First-principles data

LiLaV2O7 in I-4m2, +3% uniaxial strain along [110] / PET-OMat-S (machine-learned potential) / average volume per atom: 12.3 Å³/atom
Nb3TaAs2P2 in Pmm2, No. 25, -1.2% uniaxial strain along [001] / AM05 / average volume per atom: 16.3 Å³/atom